Calculated properties

At the PBEsol on HSE06 geometries level, a complex of interstitial C and substitutional Al (C_i–Al_Si) in silicon-I (charge 0, spin 1/2, about C2v symmetry, nucleus: Si with 4 Si at 2.34 to 2.36 Å, 5.26 Å from the atom with the most spin, mean of 4 alike) (remark: the isotropic part lacks core polarization) shows an isotropic ²⁹Si hyperfine coupling a of -12.1 MHz and an axial ²⁹Si hyperfine coupling b (A∥ = a + 2b) of -1.37 MHz.
According to PBE0-D3(BJ), the gas-phase reaction HfH2 → HfH + H has a Hf-H distance to the leaving ligand in the reactant of 1.829 Å, a total Wiberg-Mayer bond order to the leaving ligand of 0.87, a relaxed force constant of the bond that breaks of 167 N/m, a Bader charge on the leaving ligand in the reactant of -0.57 e and an electronic dissociation energy to unrelaxed fragments of 308 kJ/mol.
According to r2SCAN on HSE06 geometries, a substitutional Mo impurity at the Hf site (Mo_Hf) in baddeleyite-type hafnium oxide (charge -3, spin 1/2, about C1 symmetry, nucleus: O with 2 Hf at 1.95 to 1.99 Å and 1 Mo at 2.04 Å, 2.04 Å from the atom with the most spin) (remark: this charge is never the stable one) has a quadrupole coupling eQVzz/h of ¹⁷O of -2.41 MHz and a net spin on the atom (in its Voronoi cell) of 0.053 electrons.
According to r2SCAN+SOC, IrPdB in Fdd2 (r2SCAN structure, axes c < a < b) has a ballistic conductance per area (across the (001) plane) of 0.457 ×10¹⁵ S/m², a ballistic conductance per area (across the (100) plane) of 0.443 ×10¹⁵ S/m², a ballistic conductance per area (across the (010) plane) of 0.302 ×10¹⁵ S/m², a ballistic conductance per area (across the (110) plane) of 0.403 ×10¹⁵ S/m², a ballistic conductance per area (across the (101) plane) of 0.448 ×10¹⁵ S/m² and a ballistic conductance per area (across the (011) plane) of 0.423 ×10¹⁵ S/m².